According to ωB97X-D3(BJ), gaseous PtH2(CH3)2(CO)2 has a permanent dipole moment of 1.47 D.
At the PBE0-D3(BJ) level, gaseous Te(NMe2)2 shows a total dipole moment of 1.40 D, a highest occupied molecular orbital (HOMO) energy of -5.94 eV, a calculated E_LUMO − E_HOMO of 5.58 eV, an E_ZPVE of 429.7 kJ/mol, a S°_298 of 414 J/(mol K) and a harmonic wavenumber of the strongest infrared band of 3033 cm^-1.